Calculated properties

Within DFT-r2SCAN, an In atom (with a share of the trapped electrons; neighbours O at 2.03, 2.11 and 2.18 Å; nearest metal In at 2.72 Å; 3.72 Å from the defect) at interstitial H (charge -1; as a hydroxyl; nearest metals Zn at 2.6 Å, Zn at 2.6 Å, In at 2.7 Å, Ga at 2.8 Å and Ga at 3.1 Å) in InGaZnO<sub>4</sub> in a low-density amorphous state at 4.75 g/cm³ (remark: such values missed their lab check, which had only other elements; a learned potential made the glass; metals trap two of the electrons, and in HSE06 such forms are almost never as stable as charge +1) is found to have a ¹¹⁵In quadrupole coupling C_Q (eQV_zz/h) of -330 MHz and a quadrupolar asymmetry parameter η<sub>Q</sub> of 0.21.
Within LAK on r2SCAN geometries, an In atom (bonded to 6 O; 2.57 Å from the defect) at interstitial H (charge +1; as a hydroxyl; nearest metals In at 2.5 Å, In at 2.6 Å, In at 2.9 Å, In at 3.1 Å and In at 3.3 Å) in amorphous In<sub>2</sub>O<sub>3</sub> (remark: such values missed their lab check, which had only other elements; a learned potential made the glass; the structure isn't a minimum in HSE06) is found to have a ¹¹⁵In quadrupole coupling C_Q (eQV_zz/h) of -204 MHz.